La3Pd2Al7 (R-3m, #166) was studied in r2SCAN, where its NN Pd–Al separation equals 2.58 Å, its nearest-neighbour Al–Al distance equals 2.76 Å, its NN La–Pd separation equals 3.26 Å and its NN La–Al separation equals 3.31 Å.
Within r2SCAN, Gd3Ni7B2 (P63/mmc) is found to have a NN Ni–B separation of 2.03 Å, a nearest-neighbour Ni–Ni distance of 2.52 Å and a NN Gd–Ni separation of 2.91 Å.
FeRh4ZnIn2 (P4/mmm, #123) was studied in r2SCAN, where its NN Fe–Rh separation equals 2.68 Å, its NN Rh–In separation equals 2.68 Å and its NN Rh–Zn separation equals 2.69 Å.
CoCm2(SO4)2(TeO3)2 (P-1, #2) was studied in r2SCAN+U, where its NN S–O separation equals 1.47 Å, its NN Te–O separation equals 1.88 Å, its NN Co–O separation equals 2.07 Å and its Cm–O nearest-neighbor distance equals 2.35 Å.
Within r2SCAN, Nb3Mn2Co7 (R-3m, #166) is found to have a nearest-neighbour Co–Co distance of 2.34 Å, a NN Mn–Co separation of 2.45 Å, a NN Nb–Co separation of 2.75 Å and a NN Nb–Mn separation of 2.78 Å.
Rb3Cu2ZnF9 (P-3m1) was studied in r2SCAN, where its NN Cu–F separation equals 2.03 Å, its NN Zn–F separation equals 2.05 Å and its NN Rb–F separation equals 2.88 Å.
Within r2SCAN, Sr2Cu4AuAs3 (P-4m2, #115) is found to have a NN Cu–As separation of 2.39 Å, a NN Cu–Au separation of 2.54 Å and a NN Sr–As separation of 3.26 Å.
Zr2IrIn (P4/mmm, #123) was studied in r2SCAN, where its NN Zr–Ir separation equals 2.84 Å and its nearest-neighbour In–In distance equals 3.07 Å.
Within r2SCAN, Pb4La3BiO14 (C2) is found to have a NN Pb–O separation of 2.13 Å, a NN Bi–O separation of 2.32 Å and a NN La–O separation of 2.38 Å.
Within r2SCAN+rVV10, C20H11ClN2O2 (P-1, #2) is found to have a NN C–H separation of 1.08 Å, a NN C–O separation of 1.22 Å, a NN C–N separation of 1.30 Å, a nearest-neighbour C–C distance of 1.38 Å and a NN C–Cl separation of 1.74 Å.
TbCo2B2 (I4/mmm) was studied in r2SCAN, where its NN Co–B separation equals 1.98 Å and its NN Tb–B separation equals 2.90 Å.
Within r2SCAN, YZnGe (P-6m2, #187) is found to have a NN Zn–Ge separation of 2.39 Å and a NN Y–Zn separation of 3.15 Å.
Within r2SCAN, Cu3Pt3S8 (R-3m, #166) is found to have a NN Cu–S separation of 2.21 Å and a NN Pt–S separation of 2.39 Å.
PtAu2F6 (P21/c, #14) was studied in r2SCAN+rVV10, where its NN Pt–F separation equals 1.93 Å and its NN Au–F separation equals 2.12 Å.
MgPtNpO6 (P-31c, #163) was studied in r2SCAN, where its NN Pt–O separation equals 2.02 Å, its NN Np–O separation equals 2.08 Å and its NN Mg–O separation equals 2.12 Å.
CaLa9Sn2 (P4/mmm, #123) was studied in r2SCAN, where its nearest-neighbour La–La distance equals 3.53 Å, its NN La–Sn separation equals 3.55 Å and its NN Ca–La separation equals 3.62 Å.